{"compound": "cubic CoV", "space_group": "Pm-3m, no. 221", "system": "under uniaxial strain of -1% in the [110] direction", "method": "LAK", "cell volume per atom [Å³ per atom]": 12.7}
{"compound": "monoclinic Y4AsSb2Se", "space_group": "P2/m, no. 10", "method": "HSE", "cell volume per atom [Å³ per atom]": 26.8}
{"compound": "trigonal Pt2TeSe6", "space_group": "P-31m, no. 162", "method": "TM", "remark": "doubtful: it relaxed to a cell whose proportions differ from the given one's by over 8%", "cell volume per atom [Å³ per atom]": 23.6}
{"compound": "monoclinic IrRhSi2", "space_group": "P21/m, no. 11", "system": "(010) in-plane biaxial strain of -1%", "method": "GGA-PBEsol", "cell volume per atom [Å³ per atom]": 13.8}
{"compound": "TaRh", "space_group": "P4/mmm", "method": "GGA-PBEsol", "cell volume per atom [Å³ per atom]": 15.5}
{"compound": "rhombohedral MnAl2TiO6", "space_group": "R3, no. 146", "system": "(0001) in-plane biaxial strain of -0.5%", "method": "GGA-PBEsol", "remark": "not the ground state", "cell volume per atom [Å³ per atom]": 9.4}
{"compound": "orthorhombic C2H6Cl5SeTa", "space_group": "Cmc21, no. 36", "method": "r2SCAN+D3(BJ)", "cell volume per atom [Å³ per atom]": 17.2}
{"compound": "tetragonal RuIn3", "space_group": "P42/mnm, no. 136", "system": "under uniaxial strain of -0.5% in the [100] direction", "method": "GGA-PBEsol", "cell volume per atom [Å³ per atom]": 22.0}
{"compound": "Y3C", "space_group": "R-3m", "system": "at 1 GPa", "method": "OFR2", "cell volume per atom [Å³ per atom]": 24.6}
{"compound": "Ti5Si", "space_group": "R32", "system": "at 5 GPa", "method": "PET-MAD-S 1.6 (machine-learned potential)", "cell volume per atom [Å³ per atom]": 15.5}
{"compound": "hexagonal Pd3InSn2", "space_group": "P-6m2, no. 187", "method": "r²SCAN", "cell volume per atom [Å³ per atom]": 20.5}
{"compound": "monoclinic WPO4F", "space_group": "C2/c, no. 15", "system": "(001) in-plane biaxial strain of +2%", "method": "GGA-PBEsol", "cell volume per atom [Å³ per atom]": 13.7}